First-principles data

* yttrium scandium indium nitride (Y₆ScInN₈) (C2/m, no. 12): DFT (LDA) hole mass (harmonic mean over directions) 0.541 m_e
* AlB₂N₃ (Cmc2₁, no. 36), at 4 GPa: GLLB-SC hole mass (harmonic mean over directions) 0.911 m_e
* PbZnSSe (P3m1): DFT-PBE hole mass (harmonic mean over directions) 0.485 m_e
* zirconium hafnium oxide (ZrHf₃O₈) (C222, no. 21), +1% biaxial strain parallel to (010): DFT-PBEsol (remark: doubtful) hole mass (harmonic mean over directions) 1.706 m_e
* cesium lithium antimonide (CsLi₂Sb) (Fm3̄m, no. 225): PBE+D4 hole mass (harmonic mean over directions) 0.209 m_e, elastic constant C11 60.55 GPa, elastic constant C12 3.90 GPa, elastic constant C44 -11.20 GPa
* LiLaTi2O6 (Pmm2): LDA+U (remark: doubtful) hole mass (harmonic mean over directions) 1.483 m_e
* copper indium aluminum oxide (Cu₃In₂AlO₆) (C2/m, no. 12), uniaxially strained by -1% along [100]: DFT-PBEsol (remark: doubtful) hole mass (harmonic mean over directions) 3.523 m_e
* NaNbO₂S (P4/mmm, no. 123), at 20 GPa: SCAN hole mass (harmonic mean over directions) 0.221 m_e
* magnesium cadmium zinc sulfide (MgCd₂ZnS₄) (Pmmm, no. 47): DFT-PBE (remark: doubtful: the gap is so narrow that the bands may be inverted) hole mass (harmonic mean over directions) 0.392 m_e
* cubic K₂PtBr₆: DFT-PBE (remark: doubtful) hole mass (harmonic mean over directions) 1.195 m_e
* rhombohedral KNbO₃: DFT-PBEsol (remark: doubtful) hole mass (harmonic mean over directions) 1.651 m_e
* w-AlN: PW91 hole mass (harmonic mean over directions) 0.660 m_e
* hexagonal InGaO₃ (P6₃/mmc, no. 194), at 3 GPa: DFT-PBEsol hole mass (harmonic mean over directions) 1.574 m_e
* NaLiI₆O₁₆ (P4̄, no. 81), +0.8% biaxial strain parallel to (100): r2SCAN+D3(BJ)-ATM (remark: doubtful) hole mass (harmonic mean over directions) 2.787 m_e
* lead lanthanum niobium oxide (Pb₂LaNbO₆) (Pmm2, no. 25), uniaxially strained by -1% along [001]: DFT-PBEsol (remark: doubtful) hole mass (harmonic mean over directions) 0.944 m_e
* cesium scandium thallium chloride (Cs₂ScTlCl₆) (Fm3̄m, no. 225), -0.8% biaxial strain parallel to (001): DFT (LDA) hole mass (harmonic mean over directions) 0.575 m_e, energy relative to the unstrained cell 0.893 meV/atom, mean in-plane stress, positive in tension -0.598 GPa
* 15R-SiC, +1.5% biaxial strain parallel to (0001): PBE+D3 hole mass (harmonic mean over directions) 0.511 m_e; vs measured: unstrained SiC (α, hexagonal, P63mc): hole mass = 1 m_e
* LaBiAl2O6 (P4/nbm): r2SCAN+D3(BJ) hole mass (harmonic mean over directions) 1.047 m_e, energy relative to the I-42m order 4.161 meV/atom
* magnesium bromide (MgBr₂), atomically thin sheet: DFT-PBEsol hole mass (harmonic mean over directions) 1.265 m_e
* tin tungsten oxide (SnWO₅) (Cc, no. 9), uniaxially strained by -2% along [010]: DFT-r2SCAN (remark: doubtful) hole mass (harmonic mean over directions) 7.382 m_e
* calcium zirconium lead oxide (Ca₂ZrPbO₆) (P4/mmm, no. 123): DFT-PBE (remark: doubtful) hole mass (harmonic mean over directions) 1.264 m_e
* Sn₃S₅Se (P3m1, no. 156), -0.75% biaxial strain parallel to (0001): DFT-PBEsol hole mass (harmonic mean over directions) 0.501 m_e
* indium gallium aluminum nitride (In₂GaAl₃N₆) (P31m, no. 157), P31m atomic arrangement with 33% mixed pairs: DFT-PBE hole mass (harmonic mean over directions) 0.609 m_e, energy relative to the P31m order with 67% unlike pairs 12.25 meV/atom
* indium gallium zinc oxide (InGaZnO₄) (R3m, no. 160), uniaxially strained by +1% along [112̄0]: DFT-PBE (remark: doubtful) hole mass (harmonic mean over directions) 0.978 m_e